Within r2SCAN meta-GGA, an O atom (bonded to 2 In and 2 Zn; 3.33 Å from the defect) at an O vacancy (charge +2; the missing O was bonded to 1 In, 2 Ga and 1 Zn; nearest metals In at 1.9 Å, Ga at 2.2 Å, Zn at 2.2 Å, Ga at 2.3 Å and Zn at 2.9 Å) in amorphous In-Ga-Zn oxide (In:Ga:Zn = 2:1:1) (remark: such values missed their lab check; a learned potential made the glass) is found to have a quadrupole coupling C_Q of ¹⁷O of 3.37 MHz and a field-gradient asymmetry η of 0.79. An O atom (bonded to 1 In and 3 Zn; 2.91 Å from the defect) at interstitial H (charge -1; as H on metal; nearest metals Zn at 1.8 Å, In at 1.9 Å, In at 2.3 Å, Zn at 2.8 Å and Zn at 3.2 Å) in amorphous indium-zinc oxide (1:2 In:Zn) was studied in r2SCAN meta-GGA (remark: such values missed their lab check; a learned potential made the glass; usually not the lowest form at this charge; includes a lasting rearrangement of the glass), where its quadrupole coupling C_Q of ¹⁷O equals -1.40 MHz and its field-gradient asymmetry η equals 0.71. Within HSE06 on r2SCAN geometries, an O atom (bonded to 1 Ga and 3 Zn; to 1 Ga and 2 Zn without the defect; 3.01 Å from the defect) at interstitial H (charge -1; as a hydroxyl; nearest metals Zn at 2.4 Å, Zn at 2.4 Å, Zn at 2.7 Å, Zn at 2.9 Å and Ga at 3.3 Å) in amorphous Ga-Zn oxide (Ga:Zn = 1:2) (remark: such values missed their lab check; a learned potential made the glass; metals trap two of the electrons, and in HSE06 such forms are almost never as stable as charge +1; includes a lasting rearrangement of the glass) is found to have a quadrupole coupling C_Q of ¹⁷O of 3.34 MHz. Within LAK on r2SCAN geometries, an O atom (bonded to 3 Ga; 2.88 Å from the defect) at an O vacancy holding one H (charge -1; as H on metal; the missing O was bonded to 1 In and 2 Ga; nearest metals Ga at 1.7 Å, Ga at 2.1 Å, Ga at 2.5 Å, In at 3.2 Å and In at 3.4 Å) in amorphous indium gallium zinc oxide with an atomic ratio of In:Ga:Zn = 1:2:1 (remark: such values missed their lab check; a learned potential made the glass; metals trap two of the electrons, and in HSE06 such forms are almost never as stable as charge +1; includes a lasting rearrangement of the glass) is found to have a quadrupole coupling C_Q of ¹⁷O of 5.10 MHz. Within r2SCAN meta-GGA, an O atom (bonded to 3 Ga at 1.88 to 2.08 Å) in amorphous indium-gallium oxide (1:5 In:Ga) (no defects, quench #5) (remark: such values missed their lab check; a learned potential made the glass) is found to have a quadrupole coupling C_Q of ¹⁷O of 4.25 MHz and a field-gradient asymmetry η of 0.43. An O atom (bonded to 1 In and 3 Zn; 2.59 Å from the defect) at interstitial H (charge -1; as H on metal; nearest metals Zn at 1.7 Å, Zn at 1.7 Å, Zn at 2.6 Å, In at 2.6 Å and In at 3.3 Å) in amorphous indium-zinc oxide (1:5 In:Zn) was studied in LAK on r2SCAN geometries (remark: such values missed their lab check; a learned potential made the glass; usually not the lowest form at this charge), where its quadrupole coupling C_Q of ¹⁷O equals -2.62 MHz. An O atom (bonded to 2 Ga and 2 Zn; 3.07 Å from the defect) at an O vacancy holding one H (charge -1; as H on metal; the missing O was bonded to 2 Ga and 1 Zn; nearest metals Ga at 1.7 Å, Zn at 1.9 Å, Ga at 2.5 Å, Zn at 3.2 Å and Ga at 3.3 Å) in amorphous indium gallium zinc oxide with an atomic ratio of In:Ga:Zn = 1:3:6 was studied in LAK on r2SCAN geometries (remark: such values missed their lab check; a learned potential made the glass; it may ionize in a larger cell; metals trap two of the electrons, and in HSE06 such forms are almost never as stable as charge +1), where its quadrupole coupling C_Q of ¹⁷O equals 2.45 MHz. Within r2SCAN meta-GGA, an O atom (bonded to 3 Ga at 1.82 to 1.95 Å) in amorphous form of Ga2O3 (no defects, quench #5) (remark: such values missed their lab check; a learned potential made the glass) is found to have a quadrupole coupling C_Q of ¹⁷O of 6.53 MHz and a field-gradient asymmetry η of 0.30. Within HSE06 on r2SCAN geometries, an O atom (bonded to 3 Ga; 3.30 Å from the defect) at interstitial H (charge +1; as a hydroxyl; nearest metals Ga at 2.5 Å, Ga at 2.6 Å, Ga at 3.1 Å, Ga at 3.4 Å and Ga at 3.5 Å) in amorphous gallium-zinc oxide (5:1 Ga:Zn) (remark: such values missed their lab check; a learned potential made the glass) is found to have a quadrupole coupling C_Q of ¹⁷O of 5.81 MHz. An O atom (bonded to 1 Ga and 2 Zn; 3.91 Å from the defect) at interstitial H (charge -1; as a hydroxyl; nearest metals Ga at 2.5 Å, Zn at 2.5 Å, Zn at 2.5 Å, Zn at 2.6 Å and Ga at 2.7 Å) in amorphous gallium-zinc oxide (2:1 Ga:Zn) was studied in r2SCAN meta-GGA (remark: such values missed their lab check; a learned potential made the glass; metals trap two of the electrons; includes a lasting rearrangement of the glass; the sign means little, as η is near 1), where its quadrupole coupling C_Q of ¹⁷O equals 4.43 MHz and its field-gradient asymmetry η equals 0.96. An O atom (bonded to 1 In, 1 Ga and 1 Zn at 1.89 to 2.01 Å) in amorphous indium gallium zinc oxide with an atomic ratio of In:Ga:Zn = 3:1:1 (no defects, quench #5) was studied in HSE06 on r2SCAN geometries (remark: such values missed their lab check; a learned potential made the glass), where its quadrupole coupling C_Q of ¹⁷O equals -5.46 MHz. Within HSE06 on r2SCAN geometries, an O atom (bonded to 1 In and 2 Ga; 3.98 Å from the defect) at interstitial H (charge -1; as a hydroxyl; nearest metals Ga at 2.4 Å, Ga at 2.7 Å, In at 2.8 Å, In at 3.0 Å and Ga at 3.1 Å) in amorphous indium gallium zinc oxide with an atomic ratio of In:Ga:Zn = 1:4:1 (remark: such values missed their lab check; a learned potential made the glass; metals trap two of the electrons, and in HSE06 such forms are almost never as stable as charge +1) is found to have a quadrupole coupling C_Q of ¹⁷O of 4.01 MHz.